Calculated properties

- amorphous InGaZnO4, Zn atom (bonded to 4 O at 1.90 to 2.05 Å), defect-free, quenched sample 7: HSE06 on r²SCAN geometries (remark: such values missed their lab check; a learned potential made the glass; the sign means little, as η is near 1) C_Q (e²qQ/h) of ⁶⁷Zn 19.6 MHz